Calculated properties

| formula | symmetry | theory | result |
|---|---|---|---|
| InAl2B28 | P1 | DFT (r2SCAN) | elastic constant (C44) 198 GPa; elastic constant (C55) 196 GPa; elastic constant (C66) 173 GPa; elastic constant (C14) -30.3 GPa; elastic constant (C15) -37.2 GPa; elastic constant (C16) -1.9 GPa |
| CrB-type ThRu | - | DFT (r2SCAN) | elastic constant (C44) 46.4 GPa; elastic constant (C55) 21.5 GPa; elastic constant (C66) 21.1 GPa |
| Sr2Zn2P3 | C2/m | DFT (r2SCAN) | elastic constant (C11) 127 GPa; elastic constant (C12) 27.0 GPa; elastic constant (C13) 29.9 GPa; elastic constant (C22) 130 GPa; elastic constant (C23) 38.3 GPa; elastic constant (C33) 110 GPa |
| Sc2GeSe | Pmmn | DFT (r2SCAN) | elastic constant (C11) 134 GPa; elastic constant (C12) 32.3 GPa; elastic constant (C13) 63.2 GPa; elastic constant (C22) 192 GPa; elastic constant (C23) 29.3 GPa; elastic constant (C33) 144 GPa |